Formula & Space group & System & Method & Remark & Result \\
\hline
copper gold oxide CuAuO$_{2}$ & I4$_{1}$22, #98 & lead-for-gold substitution (PbAu), 1 of 8 replaced & MS-B86bl & - & electronic DOS in a window of about ±0.4 eV centered on the Fermi energy 0.432 states/eV per atom \\
niobium gallium antimonide Nb$_{5}$GaSb$_{2}$ & C2/c, #15 & silicon-for-gallium substitution (SiGa), 1 of 4 replaced & HSE06 & - & electronic DOS in a window of about ±0.4 eV centered on the Fermi energy 0.412 states/eV per atom \\
Ni$_{5}$Cu$_{3}$In$_{4}$ intermetallic & P2/m, #10 & germanium-for-indium substitution (GeIn) (next to 3 Cu and 7 Ni), 1 of 8 replaced & r²SCAN+rVV10 & - & electronic DOS in a window of about ±0.4 eV centered on the Fermi energy 0.482 states/eV per atom \\
calcium gold silicide CaAu$_{2}$Si$_{2}$ & I4/mmm, #139 & neutral gold vacancy (VAu), calculated in a cell of 25 atoms & r²SCAN & - & electronic DOS in a window of about ±0.4 eV centered on the Fermi energy 0.299 states/eV per atom \\
ZrV$_{2}$ intermetallic & P6$_{3}$/mmc, #194 & titanium-for-vanadium substitution (Ti$_{V}$) (site 2 of 2), 1 of 24 replaced & r²SCAN & - & electronic DOS in a window of about ±0.4 eV centered on the Fermi energy 1.650 states/eV per atom \\
tantalum tungsten molybdenum nitride TaW$_{3}$Mo$_{2}$N$_{6}$ & P3m1, #156 & - & HSE12 & - & electronic DOS in a window of about ±0.4 eV centered on the Fermi energy 0.492 states/eV per atom \\
NbAsSe$_{5}$ & - & tantalum-for-niobium substitution (TaNb) in a sheet, 1 of 4 replaced & LDA & - & electronic DOS in a window of about ±0.4 eV centered on the Fermi energy 0.352 states/eV per atom \\
Mg$_{3}$Au$_{2}$Zn$_{4}$ intermetallic & C2/m, #12 & cadmium-for-zinc substitution (CdZn) (next to 2 Au, 6 Mg and 2 Zn), 1 of 16 replaced & PBEsol & - & electronic DOS in a window of about ±0.4 eV centered on the Fermi energy 0.260 states/eV per atom \\
Pd$_{3}$Ni intermetallic & P4/mmm, #123 & - & r²SCAN+rVV10 & - & electronic DOS in a window of about ±0.4 eV centered on the Fermi energy 0.989 states/eV per atom; degree of spin polarisation around E$_{F}$ -50.18 %; highest spin moment of any atom 1.100 μB \\
ordered HfSe$_{1.5}$Te$_{0.5}$ & C2/m, #12 & - & LDA & - & electronic DOS in a window of about ±0.4 eV centered on the Fermi energy 0.179 states/eV per atom \\
BaO₆PdSb & P312 & neutral native Pd interstitial (Pdᵢ), 27-atom cell & HSE03 & - & electronic DOS in a window of about ±0.4 eV centered on the Fermi energy 0.100 states/eV per atom \\
Ir$_{3}$Ni intermetallic & Pmmm, #47 & neutral nickel on the iridium site (NiIr) (next to 10 Ir and 2 Ni), calculated in a cell of 32 atoms & LDA & - & electronic DOS in a window of about ±0.4 eV centered on the Fermi energy 1.250 states/eV per atom \\
Pt$_{9}$CuSn$_{2}$ intermetallic & P4/mmm, #123 & iridium-for-platinum substitution (IrPt) (site 4 of 4), 1 of 18 replaced & r²SCAN & - & electronic DOS in a window of about ±0.4 eV centered on the Fermi energy 0.724 states/eV per atom \\
La2Pd3InSn4 & P-4m2 & neutral In interstitial, 30-atom cell & PBEsol & - & electronic DOS in a window of about ±0.4 eV centered on the Fermi energy 0.416 states/eV per atom \\
barium palladium gallium antimonide Ba$_{2}$Pd$_{4}$GaSb$_{3}$ & P-4m2, #115 & - & r²SCAN+SOC & - & electronic DOS in a window of about ±0.4 eV centered on the Fermi energy 0.523 states/eV per atom \\
SnGe$_{4}$C & I-4m2, #119 & - & WC & - & electronic DOS in a window of about ±0.4 eV centered on the Fermi energy 0.212 states/eV per atom \\
Y$_{8}$CoAg$_{2}$ intermetallic & C2/m, #12 & - & vdW-DF2 & - & electronic DOS in a window of about ±0.4 eV centered on the Fermi energy 1.042 states/eV per atom \\
beta-diniobium carbide & - & - & WC & - & electronic DOS in a window of about ±0.4 eV centered on the Fermi energy 0.510 states/eV per atom \\
TaMo$_{3}$Se$_{7}$Te & P3m1, #156 & - & r²SCAN & - & electronic DOS in a window of about ±0.4 eV centered on the Fermi energy 0.232 states/eV per atom \\
BaRuO$_{3}$ (barium ruthenate) & P6$_{3}$mc, #186 & iron-for-ruthenium substitution (FeRu), x_Fe = 25% & LAK & doubtful: the cells may be in different spin or electronic states, so their differences needn't come from the stated change & electronic DOS in a window of about ±0.4 eV centered on the Fermi energy 0.277 states/eV per atom \\
MgLa$_{2}$Pd$_{2}$ intermetallic & P4/mbm, #127 & neutral palladium vacancy (VPd), calculated in a cell of 30 atoms & HSE06 & - & electronic DOS in a window of about ±0.4 eV centered on the Fermi energy 0.604 states/eV per atom \\
ikunolite (Bi$_{4}$S$_{3}$) & R-3m, #166 & neutral interstitial bismuth (Bi$_{i}$), calculated in a cell of 28 atoms & HSE06+D3(BJ) & - & electronic DOS in a window of about ±0.4 eV centered on the Fermi energy 0.159 states/eV per atom \\
Ti5Se4 & I4/m & Na substituting for Ti (7-fold site), 6.67% Na & HSE06 & - & electronic DOS in a window of about ±0.4 eV centered on the Fermi energy 0.520 states/eV per atom \\
Ru$_{2}$NiCuAl$_{4}$ intermetallic & Cm, #8 & platinum-for-nickel substitution (PtNi), 1 of 4 replaced & HSE06 & - & electronic DOS in a window of about ±0.4 eV centered on the Fermi energy 0.225 states/eV per atom \\
YGa$_{6}$Al intermetallic & P4/mmm, #123 & - & r²SCAN & - & electronic DOS in a window of about ±0.4 eV centered on the Fermi energy 0.366 states/eV per atom \\
V2Al2B & Amm2 & - & LDA & - & electronic DOS in a window of about ±0.4 eV centered on the Fermi energy 0.643 states/eV per atom \\
platinum silicide PtSi$_{2}$ & Fm-3m, #225 & - & OFR2 & - & electronic DOS in a window of about ±0.4 eV centered on the Fermi energy 0.310 states/eV per atom \\
Ru11Rh3 & P3m1 & Cu substituting for Rh (site 2 of 3), 11.1% Cu & HSE06 & doubtful: the differences between the cells may be largely numerical noise or rounding & electronic DOS in a window of about ±0.4 eV centered on the Fermi energy 0.717 states/eV per atom \\
zirconium niobium nitride Zr$_{3}$Nb$_{4}$N$_{7}$ & Cm, #8 & neutral zirconium vacancy (VZr) (site 2 of 3), calculated in a cell of 42 atoms & HSE06 & - & electronic DOS in a window of about ±0.4 eV centered on the Fermi energy 0.144 states/eV per atom \\
A15 Cr$_{3}$Ge & - & - & HSEsol & - & electronic DOS in a window of about ±0.4 eV centered on the Fermi energy 0.506 states/eV per atom \\
Fe2ZnAl & I-4m2 & - & PBEsol & - & electronic DOS in a window of about ±0.4 eV centered on the Fermi energy 0.697 states/eV per atom; degree of spin polarisation around E$_{F}$ -35.31 %; highest spin moment of any atom 2.177 μB \\
U2RuGa8 & P4/mmm & In substituting for Ga (site 2 of 3), 12.5% In & HISS & not the ground state & electronic DOS in a window of about ±0.4 eV centered on the Fermi energy 0.270 states/eV per atom; degree of spin polarisation around E$_{F}$ -13.38 %; total spin magnetic moment of the cell 5.697 μB; highest spin moment of any atom 2.440 μB \\